With DFT (PBE), we obtain for cubic double perovskite Ba2BiO6Ta (+1.5% uniaxial strain along [001]) a hole mass (harmonic mean over directions) of 0.369 m_e, an energy relative to the unstrained cell of 2.240 meV/atom and a uniaxial stress, positive in tension of 3.070 GPa. With DFT (PBEsol), we obtain for O6Pb2SnTi (P4mm) a hole mass (harmonic mean over directions) of 0.588 m_e, an elastic constant C11 of 264.3 GPa, an elastic constant C12 of 83.25 GPa, an elastic constant C13 of 84.69 GPa and an elastic constant C33 of 130.8 GPa. Calculations on Al6AsP5 (R3) with DFT (PBE) yield a hole mass (harmonic mean over directions) of 0.408 m_e. With DFT-LDA, we obtain for MoTe4W (P-6m2) (remark: doubtful) a hole mass (harmonic mean over directions) of 1.441 m_e. Calculations on GaInP2 (P3m1) with DFT (PBE) yield a hole mass (harmonic mean over directions) of 0.182 m_e. With PBE+D3(BJ), we obtain for N2SiZn (R3m) a hole mass (harmonic mean over directions) of 0.570 m_e, a shear modulus (Hill average) of 91.85 GPa, a Young's modulus (Hill average) of 235.5 GPa, an elastic constant C11 of 327.1 GPa and an elastic constant C12 of 115.9 GPa. Calculations on GeO8Si3 (C2) with DFT (PBEsol) yield a hole mass (harmonic mean over directions) of 2.417 m_e. Calculations on CuLaOSe (P4/nmm) (on the lattice of LaCuOS) with r2SCAN meta-GGA yield a hole mass (harmonic mean over directions) of 0.601 m_e. In experiments on CuLaOSe (P4/nmm), the hole mass is 1.6 m_e (film, 1.7e+21 carriers per cm³, Mg-doped, degenerate, Drude analysis with Hall data, free-carrier absorption). Calculations on N11Si6Y3 (P4bm) (+2% uniaxial strain along [001]) with mBJ yield a hole mass (harmonic mean over directions) of 1.691 m_e. With rev-vdW-DF2, we obtain for Br4PbSn (P2/m) a hole mass (harmonic mean over directions) of 0.933 m_e. Calculations on HfO4Si (F-43m) (on the lattice of GeSiO4) with r2SCAN meta-GGA (remark: doubtful) yield a hole mass (harmonic mean over directions) of 1.894 m_e. With AM05, we obtain for O5SnW (Cc) (-2% uniaxial strain along [010]) (remark: doubtful) a hole mass (harmonic mean over directions) of 8.458 m_e. With DFT (PBEsol), we obtain for GeN4SiZn2 (P21) (+6.75% shear strain between [001] and [010]) a hole mass (harmonic mean over directions) of 0.684 m_e, an energy relative to the unstrained cell of 15.12 meV/atom and a shear stress of 6.631 GPa. Calculations on O6Sr2TiZr (P4/mcc) (+3% biaxial strain in the (001) plane) with DFT (PBEsol) (remark: doubtful) yield a hole mass (harmonic mean over directions) of 1.902 m_e. With DFT (PBE), we obtain for AlBGaN3 (P3m1) (at 7.5 GPa) a hole mass (harmonic mean over directions) of 0.591 m_e. Calculations on Al2Ga3InN6 (Cm) with DFT (PBEsol) yield a hole mass (harmonic mean over directions) of 0.604 m_e. Calculations on CdZn5O6 (Cm) (+2.4% biaxial strain in the (100) plane, other dimensions held) with DFT (PBE) yield a hole mass (harmonic mean over directions) of 0.277 m_e and a mean in-plane stress, positive in tension of 5.798 GPa. Calculations on CdTe2Zn (Pmm2) (+1.5% biaxial strain in the (001) plane, other dimensions held) with DFT (PBE) yield a hole mass (harmonic mean over directions) of 0.141 m_e, an energy relative to the unstrained cell of 3.316 meV/atom and a mean in-plane stress, positive in tension of 1.190 GPa. Calculations on HfO9Pb3Ti2 (Cmmm) (at 4 GPa) with r2SCAN+rVV10 (remark: doubtful) yield a hole mass (harmonic mean over directions) of 0.471 m_e. With DFT-LDA, we obtain for In2Ga6Te3Se5 (P3m1) (remark: doubtful: the gap is so narrow that the bands may be inverted) a hole mass (harmonic mean over directions) of 0.133 m_e. Calculations on AlGaSb2 (Pmc21) with DFT (PBEsol) yield a hole mass (harmonic mean over directions) of 0.080 m_e. With rev-vdW-DF2, we obtain for BInN2 (Pmmn) a hole mass (harmonic mean over directions) of 0.299 m_e. Calculations on CdIn4O8Zn (F-43m) with DFT (PBE) (remark: doubtful) yield a hole mass (harmonic mean over directions) of 3.748 m_e. Calculations on GeO6Ti2 (C2) with DFT (PBE) (remark: doubtful) yield a hole mass (harmonic mean over directions) of 2.622 m_e.